Calculated properties

formula & symmetry & system & functional & remark & result \\
\hline
BiSbOS2 & P2_1/m, no. 11 & - & r²SCAN+rVV10 & - & hole effective mass in the heaviest direction 17.64 mₑ; splitting between the top two valence bands at the VBM 0.13 eV; closest approach in energy of the next band to the lowest conduction band in the vicinity of the CBM 0.09 eV; smallest energy separation to the next band among states near the valence band maximum 0.07 eV; mean valence-band hole mass parallel to the layers 0.15 mₑ \\
PdBaAs2 & Cmcm, no. 63 & - & r²SCAN+rVV10 & - & enthalpy of formation -0.94 eV per atom \\
CaGaSiN3 & Cm & - & HSE06 & - & enthalpy of formation -1.02 eV per atom \\
VLi2O3 & C2/c, no. 15 & - & r²SCAN+U & - & cell volume per atom 10.0 Å^3/atom \\
PbHgP2Se6 & Pc & - & r2SCAN & without LO-TO splitting & highest phonon wavenumber at q = 0 (without LO–TO splitting) 465 cm^-1 \\
LiSn2P2 & R-3m & - & r²SCAN+rVV10 & - & density 4.69 g/cm3; energy above the convex hull of competing phases -2 meV atom⁻¹; E_coh per atom 3.41 eV per atom; density of states at the Fermi level 0.25 per eV per atom \\
ZnBe3Fe2 & R-3m, no. 166 & - & PBE & - & cell volume per atom 9.8 Å^3/atom \\
KAsO2 & Pbcm & temperature: 300 & r2SCAN & - & r2SCAN-BTE phonon thermal conductivity at 300 K, maximised over all directions 5.27 W/m-K; direction-averaged phonon thermal conductivity of the isotopically pure crystal at 300 K from the Boltzmann transport equation with r2SCAN 2.55 W/m-K; proportion of heat-carrying phonon scattering due to four-phonon interactions in an r2SCAN BTE calculation at 300 K 21 %; phonon MFP at 50% of cumulative κL at 300 K from the Boltzmann transport equation with r2SCAN 9.6 nm \\
Na6As2S7 & R3, no. 146 & - & r2SCAN & - & cell volume per atom 22.9 Å^3/atom \\
Al2InY & P4/mmm, no. 123 & - & r2SCAN & - & cell volume per atom 20.9 Å^3/atom \\
PdMg2Li & Fm-3m, no. 225 & - & r2SCAN & - & flat-surface solar absorptance 18 %; Q_LSP (−ε′/ε″) at 633 nm 3.35; R(633 nm) 87 %; T_vis (daylight, 10 nm thick film) 55 %; polarised reflectance contrast ΔR at 633 nm 0 points; Ep,mid/Ep,max of the three principal plasma energies 1 \\
Os3Nd2B5 & C2, no. 5 & - & r2SCAN & - & density 10.85 g/cm3; energy above the convex hull of competing phases 244 meV atom⁻¹; density of states at the Fermi level 0.38 per eV per atom \\